Computed values

O2 Sn3 Sr9 (space group P-3m1); DFT-HSE06; theoretical least direct gap: 0.34 eV
Ge1 S2 (space group P42/nmc); r2SCAN+rVV10; theoretical least direct gap: 1.73 eV
BaSn3O4 (space group P-62c); DFT-HSE06; theoretical least direct gap: 2.52 eV
B2 C2 Ca1 (space group I4/mcm); DFT-HSE06; theoretical least direct gap: 1.69 eV
fluor-topaz (Al2SiO4F2); DFT-HSE06; theoretical least direct gap: 8.07 eV; density: 3.55 g/cm³; energy above competing phases: -28 meV/atom; vs lab value: density = 3.56 g/cm³ (topaz)
Ga2GeTe (space group I-42d); r2SCAN+rVV10; theoretical least direct gap: 0.75 eV
Mg3HgO4 (space group Pmn21); DFT-HSE06; theoretical least direct gap: 2.68 eV
K4OsO6 (space group R-3c); DFT-HSE06; theoretical least direct gap: 2.81 eV
O1 Sb2 Se2 (space group C2/m); HSE06+D3; theoretical least direct gap: 1.31 eV; theoretical band gap with spin-orbit coupling: 1.19 eV; density: 6.26 g/cm³; energy above competing phases: 8 meV/atom
CuAuS (space group Cmme); DFT-HSE06; theoretical least direct gap: 2.75 eV; density: 7.14 g/cm³; energy above competing phases: 5 meV/atom
Ba1 Se12 Sr3 Zr4 (space group Pm); DFT-HSE06; theoretical least direct gap: 0.87 eV
Gd2 Hf1 O5 (space group Cmcm); DFT-HSE06; theoretical least direct gap: 5.59 eV